Calculated properties

K5H4F in R-3m | HSE06 | formation energy -0.73 eV atom⁻¹